Q: What does transition-state theory on HSE06-D3(BJ)//r²SCAN+rVV10 give for the etch step (*N)3Si(NH2) + HCl(g) → (*N)3SiCl + NH3(g) (HCl replacing NH2) on β-Si3N4(10-10) with NH2 and NH coverages of 4.5 and 4.5 nm⁻² (simulation cell of 1.32 nm²) (remark: r2SCAN+rVV10 missed its lab check on barriers; a higher saddle may lie on the way; a lower path may exist; a proton is already shared or passed in the adsorbed state; the saddle covers only a later part of the step)?
A: The decadic logarithm of the barrier-crossing rate constant in s⁻¹ from the adsorbed state at 25 °C is -12.3, the decadic logarithm of the barrier-crossing rate constant in s⁻¹ from the adsorbed state at 250 °C is -1.6 and the decadic logarithm of the barrier-crossing rate constant in s⁻¹ from the adsorbed state at 600 °C is 4.1.

Task: estimate the r2SCAN meta-GGA result for Ag interstitial at the perfect screw (0°) dislocation in cubic germanium (space group Fd-3m) (Burgers vector 1/2⟨110⟩, line along ⟨110⟩, core structure: glide set, reconstructed with a double period, one defect per 16.1 Å of line) (remark: this method missed its lab check in Si; the clean core has a lower form, which was corrected for).
Answer: segregation energy to the dislocation with E_F at VBM + 0.05 eV, sign chosen so that positive means attraction 1.35 eV and segregation energy to the dislocation with E_F at VBM + 0.15 eV, sign chosen so that positive means attraction 1.35 eV

Q: What does CCSD(T) with measured sublimation enthalpies and rev-vdW-DF2's formation energy of the solid give for the reaction Cu(P(CH3)3)(acac)(g) + 3 Al(C2H5)3(g) → CuAl2(s) + Al(C2H5)2(acac)(g) + P(CH3)3(g) + 7/2 C2H4(g) + 7/2 C2H6(g) (acac: acetylacetonate)?
A: The ΔH_298K for the reaction is -2.34 eV.

Task: estimate the r²SCAN with semicore states result for an O atom (bonded to 2 In and 2 Ga at 1.92 to 2.48 Å) in amorphous In-Ga oxide (In:Ga = 1:1) (defect-free, quenched sample 7) (remark: such values missed their lab check; a learned potential made the glass).
Answer: C_Q (e²qQ/h) of ¹⁷O 3.38 MHz

Task: estimate the harmonic transition-state theory on r²SCAN+rVV10//rev-vdW-DF2 result for the decomposition of surface-bound HCHO to surface-bound HCO and H on Mo(110) with 2.9 coadsorbed (CH3)3CN per nm² (in-plane cell area 1.75 nm²) (remark: the same calculation in rev-vdW-DF2 missed its lab check on clean surfaces' barriers; any barrier to entering the layer is left out).
Answer: base-10 logarithm of the reaction probability per incident gas molecule at 300 °C, if not blocked by the layer 0.0

Q: What does B3LYP-D4/C-PCM give for the intermediate in aqueous H2O2 oxidation of the Si-Ge bond in the SiH2(GeH3)-GeH3 SiGe cluster model (6 further explicit waters, etchant at 1 mol/L, multistep oxidation; at this point: adduct)?
A: The Si-Ge bond distance (bond to the leaving group) is 2.409 Å, the internuclear separation R(Si–O) of the new bond is 1.940 Å and the entering group–reaction centre–leaving group bond angle is 85 °.

Task: estimate the DD-r²SCAN result for an In_{Ga}-V_{Ga} pair in wurtzite gallium nitride (space group P6_3mc) (total magnetic moment 3 μB for q = 0 and 2 μB for q = -1) (remark: the spin is unsure).
Answer: acceptor ionization energy (0/-1) 1.65 eV and charge-state transition level (0/-1) under the CBM 2.04 eV

Task: estimate the r2SCAN meta-GGA result for a C_{O}-Si_{Ga} pair in β-gallium oxide (charge 0, at a 3-fold site of O and a 4-fold site of Ga, C1 symmetry, local vibrational mode: the highest of 4, shared by the defect's C and Si) (remark: its lab check passed, but had no case like this).
Answer: isotopic shift Δν in the harmonic approximation (³⁰Si relative to ²⁸Si at the Si atom of the defect) -7.0 cm^-1 and harmonic vibrational frequency shift on substituting ¹³C for the defect's ¹²C -29.0 cm^-1

Task: estimate the HSE06-D3(BJ)//r²SCAN+rVV10 result for the reaction N-H* + N-Al(NH2)2* → (N)2Al(NH2)* + NH3 (condensation; following N-H* + AlMe3 → N-AlMe2* + CH4 and then N-AlMe2* + NH3 → N-AlMe(NH2)* + CH4 and then N-AlMe(NH2)* + NH3 → N-Al(NH2)2* + CH4; the grafted Al is bonded to one N and one NH2 of the surface) on AlN(10-10) passivated with one NH2 group per top-layer Al and one H atom per top-layer N (in-plane supercell area of 0.93 nm²) (remark: may be largely strain).
Answer: calculated E_gap (thin slab, incl. surface states, after reaction, any gas product removed) 4.22 eV, energy of the slab's highest occupied state with respect to vacuum after reaction and desorption of any gaseous byproduct -5.66 eV and E_LUMO − E_vac of the slab after reaction, with any gaseous byproduct removed -1.44 eV

Task: estimate the B3LYP-D4/C-PCM result for Ge–Ge scission by HF in aqueous media (germanium modeled as the GeH2(GeH3)–GeH3 cluster) (direct path (no adduct), 1 extra explicit water, 1 M etchant) (remark: this method missed its lab check; ωB97M-V's barriers for Ge and SiGe are far above those from measured etch rates).
Answer: Gibbs energy change at 25 °C on going from the structure at the foot of the ωB97M-V barrier to the one at its top 194.9 kJ mol⁻¹

Task: estimate the HSE06 hybrid DFT result for Zn_Hf defect near the interface between amorphous HfO2 and the amorphous InGaZnO4 beneath it (layer: amorphous HfO2, distance from interface 2: 2.6 Å, bonded atoms: 6 O) (remark: one site in one model; this method missed its lab check).
Answer: Fermi-contact term A_iso for O-17, atom of highest spin density, q = +1 -42.5 MHz

Task: estimate the HISS + transition-state theory with r²SCAN prefactors result for interstitial F in amorphous In-Ga-Zn-O with an In:Ga:Zn atomic ratio of 4:1:1 (averaged over sites) (remark: a learned potential made the glass; not checked against measurements; a lower hop is often missed; one hop doesn't show how mobile it is).
Answer: log10 of the lowest-barrier hop rate per second, charge -1, F moving to another site, at 100 °C -1.1, log10 of the lowest-barrier hop rate per second, charge -1, F moving to another site, at 250 °C 3.0 and log10 of the lowest-barrier hop rate per second, charge -1, F moving to another site, at 400 °C 5.2

Q: What does r²SCAN on r²SCAN+rVV10 geometries give for a surface Ga atom (bonded to 3 As, and to N of the adsorbate; 0.2 Å below the adsorbate-free surface's top heavy atom) beside the adsorbed product of the step N2H4 → NHNH2* + H* (N2H4 dissociates at a bond to H) on pristine GaAs (110) facet (adsorption density 0.74 nm⁻²) (remark: the product may have lower forms)?
A: The ground-state Bader charge of Ga is 0.96 e and the Q_Bader of Ga (final state, incl. core-hole charge) is 0.96 e.

Q: What does DFT (PBEsol) give for randomly placed F atoms on Ni sites in NiAl (space group Pm-3m) (2.8 per 100 lattice sites, or 6% of the Ni sites) (remark: many defects may have changed form on relaxing)?
A: The shortest F–F distance is 2.20 Å, the shortest F–Ni distance is 2.41 Å, the shortest F–Al distance is 1.87 Å, the shortest Ni–Ni distance is 2.68 Å, the shortest Ni–Al distance is 2.34 Å and the shortest Al–Al distance is 2.71 Å.

Task: estimate the harmonic transition-state theory on optB88-vdW//rev-vdW-DF2 result for the surface reaction PFO_ads → PO_ads + F_ads on single-crystal Rh(100) (remark: the same calculation in rev-vdW-DF2 missed its lab check on barriers).
Answer: lg(k_fwd/s⁻¹) at 200 °C 3.2, lg(k_fwd/s⁻¹) at 300 °C 5.0, lg(k_fwd/s⁻¹) at 400 °C 6.3 and log10(k_rev/s⁻¹) at 300 °C, per site at unit coverages 4.6

Task: estimate the r²SCAN ΔSCF result for an N atom (bonded to 4 Ti at 1.95 to 2.08 Å; 2.2 Å from the defect's centre; in the electrode's outer plane) at a Ti vacancy (in the electrode's outer plane) in a stack of amorphous SiO2 between TiN(001) electrodes with 1.7 more O per nm² (remark: atoms' shifts narrowly missed their lab check; one small model of the interface).
Answer: Fermi-level-referenced N 1s binding energy (calibrated with one measured line) 396.12 eV and N 1s core-level shift (CLS) referenced to the mean binding energy within the electrode in the absence of the defect -1.11 eV